| formula | space group | system | functional | remark | result |
|---|---|---|---|---|---|
| CdP4 | P21/c | Ge on P's site, site 4e at 0.4 0.6 0.1 | DD-RSH-CAM | - | acceptor ionization energy (1-/0) 0.00 eV; (1-/0) CTL below the CBM 0.98 eV |
| EuO(NO3) | #39 | - | r2SCAN+rVV10 | - | magnetic moment on the europium atom 5.96 μ_B |
| skutterudite iridium triphosphide | - | O_P | r2SCAN with HSE06 band edges | - | no. of unpaired electrons for defect charge 0 1; no. of unpaired electrons for defect charge -1 0.00 |
| yttrium fluoride | #176 | F_i | DFT-HSE06 | - | (0/1+) CTL above the VBM 1.06 eV; donor ionization energy (0/1+) 9.37 eV; acceptor ionization energy (1-/0) 4.18 eV; (1-/0) CTL below the CBM 6.25 eV |
| RbYO2 | #166 | V_Y | r2SCAN with HSE06 band edges | - | emission linewidth at 300 K for electron capture by the -2 charge state 0.59 eV |
| ordered Hf0.5Zr0.5O2 | #7 | (Ga_Hf–Sc_Hf) defect complex, chemically ordered alloy | DFT-r2SCAN | Ga_Hf–Sc_Hf(-4) can rearrange into a lower defect; some electrons of Ga_Hf–Sc_Hf(-4) may be the host's own; the host may rearrange around Ga_Hf–Sc_Hf(-4) | metastable (4-/3-) CTL above the VBM 4.48 eV |
| CdZnSi2P4 | #82 | In_Cd, at the defect's most favorable μ limit | r2SCAN with HSE06 band edges | - | energy of defect formation with the Fermi level at the gap centre -0.08 eV |
| CrGeSbO6 | P42nm | (110) surface, ending in 3 O over Cr2Ge2Sb2O6 | r2SCAN+U | - | local magnetic moment of the topmost Cr atoms 2.33 μ_B |